Calculated properties

- Ru2IrO5 in Pmn21: DFT-r2SCAN ΔHf -1.02 eV atom⁻¹
- CMnMo3 in P4/nmm, #129: DFT-r2SCAN ΔHf 0.04 eV atom⁻¹
- As2CuO2Y3 in R3m, #160: r²SCAN+rVV10 ΔHf -2.32 eV atom⁻¹
- Na3LuBr6 in C2/m, no spin: r²SCAN+rVV10 ΔHf -1.88 eV atom⁻¹
- O16W3Zn10 in P3, #143, no spin: DFT-r2SCAN ΔHf -1.59 eV atom⁻¹
- Au2Ir2Te5 in C2/m, #12: r²SCAN+rVV10 ΔHf -0.16 eV atom⁻¹
- Li2Mn2Te3 in P-3m1: r²SCAN+rVV10 ΔHf -0.76 eV atom⁻¹
- NTe3Y3 in Imm2, #44: r²SCAN+rVV10 ΔHf -1.71 eV atom⁻¹
- Ca4P2Te in I-42d, #122: r²SCAN+rVV10 ΔHf -1.51 eV atom⁻¹
- BaNb2Ni in Amm2, #38: DFT-r2SCAN ΔHf -0.09 eV atom⁻¹
- nickel thiocyanate in C2/m, #12: r²SCAN+rVV10 ΔHf 0.10 eV atom⁻¹ [lab value: formation enthalpy 22.8 kcal/mol (298 K)]
- Ge3MoP5 in P-1, #2: DFT-r2SCAN ΔHf -0.14 eV atom⁻¹
- AgInS2 in R-3m: DFT-r2SCAN ΔHf -0.53 eV atom⁻¹
- sulfur monoxide in C2221, #20: r²SCAN+rVV10 ΔHf -0.66 eV atom⁻¹
- ordered FrNdMg0.5Cd0.5Po3 in P21/m, #11: r²SCAN+rVV10 ΔHf -1.14 eV atom⁻¹
- InNbWN4 in Cc: DFT-r2SCAN ΔHf -0.57 eV atom⁻¹